Compound & System & Functional & Remark & E$_{CBM}$ − ε(+1/-1) for the lowest-energy site at each q (hydride only at q = -1) [eV] & Depth of the thermodynamic transition level ε(+1/-1) below the CBM, using the most stable site for each charge [eV] \\
\hline
H interstitial in amorphous InGaZnO$_4$ (cooling rate 270 K/ps) & 168-atom cell, configuration 1 & HISS & a learned potential made the glass; not checked against measurements & -0.41 & -0.27 \\